According to r²SCAN+rVV10, Sn2ZrF8 [C2/m] (remark: doubtful: it includes the strain energy of another functional's geometry) has a ΔHf of -3.14 eV/atom.
According to HISS, a (010) surface slab of MgCdHgS3 (~8 Å thick ({100} of the parent tetragonal lattice), outermost S replaced by Se) has a calculated energy gap of 2.45 eV.
At the r²SCAN level, a (110) slab of NbRhAu [I4mm] (7.1 Å slab) shows a mean nearest-neighbour distance of 2.624 angstrom, a film thickness (nucleus to nucleus) of 5.047 angstrom and a shortest interatomic distance d_min of 2.497 angstrom.
At the GGA-PBEsol level, ScPtPdZn [I-4m2] shows a ΔHf of -0.90 eV/atom.
At the HSE level, La2Al2Ge [Cmcm] (remark: doubtful: it includes the strain energy of another functional's geometry) shows a ΔHf of -0.76 eV/atom.
According to BEEF-vdW, a (001) slab of Sr2Ag [C2/m] (15.0 Å slab) has a density of states N(E) averaged over approximately EF ± 0.2 eV of 0.827 states/eV per atom.
According to LDA, Sb4O2S2TeSe [Cm] (remark: doubtful: it includes the strain energy of another functional's geometry) has a ΔHf of -0.68 eV/atom.
At the PET-OMat-S (machine-learned potential) level, TbAl2 [I41/amd] shows an atomic volume of 20.5 Å^3/atom.
According to GGA-PBEsol, a (010) slab of Ba2InPbP [P21/m] (9.5 Å slab) (remark: doubtful: the gap is so narrow that the bands may be crossed or inverted) has a calculated min. direct gap of 0.171 eV.
At the HSE06+D3(BJ) level, a neutral sulfur-site vacancy (site 1 of 2) in Pt3S2Se2Te2 [P3m1] (36-atom supercell) shows a density of states N(E) averaged over approximately EF ± 0.4 eV of 0.236 states/eV per atom.
At the SG4 level, magnesium substituting for indium (5-fold site) in CaAg2In2 [Fmmm] (1 out of 12) (remark: doubtful: it includes the strain energy of another functional's geometry) shows a substitution energy E_sub of 0.33 eV.
At the r²SCAN level, a neutral As vacancy (site 3 of 5) in Al7P2As5 [Cm] (42-atom cell) shows an average outward relaxation of the first-neighbor shell around the defect of -0.244 angstrom and a largest host-atom relaxation distance of 0.453 angstrom.